First-principles data

W (Im-3m), ordered alloy with Cd on 1 of 16 W sites, uncharged W15Cd ordered cell, symmetry Pm-3m by DFT (r2SCAN) -> average cell edge a reduced to the host unit cell 3.179 Å
AlN (P63mc), ordered alloy with Bi on 1 of 8 N sites, B4 parent lattice, cell formula Al8N7Bi, cell symmetry P3m1, total charge 0 by DFT (r2SCAN) -> average cell edge a reduced to the host unit cell 3.275 Å, average lattice constant ⟨c⟩ in terms of the host cell 5.259 Å
Ru (P63/mmc), ordered alloy with Be on 1 of 16 Ru sites, modeled as electrically neutral Ru15Be in a P-6m2 cell by DFT (r2SCAN) -> average cell edge a reduced to the host unit cell 2.694 Å, average lattice constant ⟨c⟩ in terms of the host cell 4.234 Å
NTi (Fm-3m), ordered alloy with Mo on 1 of 8 Ti sites, neutral Ti7MoN8 cell of symmetry Fm-3m by DFT (PBEsol) -> average cell edge a reduced to the host unit cell 4.213 Å
Mo (Im-3m), ordered alloy with Te on 1 of 16 Mo sites, uncharged Mo15Te ordered cell, symmetry Pm-3m by DFT (r2SCAN) -> average cell edge a reduced to the host unit cell 3.166 Å